Calculated properties

SCAN predicts that TiMo (Cmmm) (+0.5% uniaxial strain parallel to [010]) has a density of states N(E) averaged over approximately E_F ± 0.2 eV of 1.136 states/eV per atom and a Fermi velocity averaged over the Fermi surface of 4.509 10⁵ m/s.